Calculated properties

r2SCAN+rVV10 gives Ba4In2Te2Se5 [P4/mbm, tetragonal] (at T = 300 K) a cubic forces at classical thermal displacements percent of harmonic of 21, a four phonon percent of heat carrying phonons scattering of 9 and a tunnelling percent of conductivity of 12.
r2SCAN+rVV10 gives Na8SnSb4 [Fd-3m, cubic] (at T = 300 K) a cubic forces at classical thermal displacements percent of harmonic of 25, a four phonon percent of heat carrying phonons scattering of 10 and a tunnelling percent of conductivity of 22.
r²SCAN predicts that OsTe2 [Pnnm] (at 300 K) has a cubic forces at classical thermal displacements percent of harmonic of 11, a four phonon percent of heat carrying phonons scattering of 5 and a tunnelling percent of conductivity of 0.00.
r²SCAN predicts that Ba2Cu(PO4)2 [C2/m, monoclinic] (at T = 300 K) has a cubic forces at classical thermal displacements percent of harmonic of 14, a four phonon percent of heat carrying phonons scattering of 18 and a tunnelling percent of conductivity of 6.
r²SCAN gives MgTa2O6 [Pbcn] (at 300 K) a cubic forces at classical thermal displacements percent of harmonic of 14, a four phonon percent of heat carrying phonons scattering of 3 and a tunnelling percent of conductivity of 7.
r2SCAN+rVV10 gives Na2MnGe2Se6 [I4/mcm, tetragonal] (at T = 300 K) a cubic forces at classical thermal displacements percent of harmonic of 20, a four phonon percent of heat carrying phonons scattering of 25 and a tunnelling percent of conductivity of 18.
r²SCAN gives AlCr5S8 [F-43m, cubic] (at T = 300 K) a cubic forces at classical thermal displacements percent of harmonic of 17, a four phonon percent of heat carrying phonons scattering of 3 and a tunnelling percent of conductivity of 1.
r2SCAN+U predicts that La2NiMnO6 [P2_1/c, monoclinic] (at T = 600 K) has a cubic forces at classical thermal displacements percent of harmonic of 20, a four phonon percent of heat carrying phonons scattering of 15 and a tunnelling percent of conductivity of 28.
r2SCAN+rVV10 predicts that CaGaAlSe4 [P4/nbm, tetragonal] (at T = 300 K) has a cubic forces at classical thermal displacements percent of harmonic of 17, a four phonon percent of heat carrying phonons scattering of 10 and a tunnelling percent of conductivity of 5.
r²SCAN predicts that LiErP4O12 [C2/c, monoclinic] (at T = 600 K) has a cubic forces at classical thermal displacements percent of harmonic of 18, a four phonon percent of heat carrying phonons scattering of 22 and a tunnelling percent of conductivity of 35.
r2SCAN+rVV10 predicts that Ag2ZnSiTe4 [I-42m, tetragonal] (at T = 300 K) has a cubic forces at classical thermal displacements percent of harmonic of 22, a four phonon percent of heat carrying phonons scattering of 23 and a tunnelling percent of conductivity of 9.
r2SCAN+rVV10 predicts that beta-HfNCl (at T = 300 K) has a cubic forces at classical thermal displacements percent of harmonic of 12, a four phonon percent of heat carrying phonons scattering of 5 and a tunnelling percent of conductivity of 1.
r²SCAN gives D024 TiNi3 (at T = 300 K) a cubic forces at classical thermal displacements percent of harmonic of 14, a four phonon percent of heat carrying phonons scattering of 8 and a tunnelling percent of conductivity of 4.
r²SCAN predicts that ecandrewsite (ZnTiO3) (at T = 300 K) has a cubic forces at classical thermal displacements percent of harmonic of 15, a four phonon percent of heat carrying phonons scattering of 13 and a tunnelling percent of conductivity of 9.
r2SCAN+rVV10 predicts that Ba2Ca2P2O [I4/mmm, tetragonal] (at T = 600 K) has a cubic forces at classical thermal displacements percent of harmonic of 22, a four phonon percent of heat carrying phonons scattering of 16 and a tunnelling percent of conductivity of 9.